Within r²SCAN+rVV10, a self-trapped electron in As2Se3 (Pnma) (remark: The perfect crystal gains by a distortion that a defect or a carrier set off in another calculation, so it is probably unstable at 0 K, and these numbers are for the undistorted form; no self-trapped carrier was found) is found to have a trapping energy of 0.00 eV.
Within r2SCAN meta-GGA, Al and Zn on each other's sites in Zn9Ga2Al (P4/mmm) (charge: 0) is found to have an energy to exchange two nearby atoms of -0.04 eV.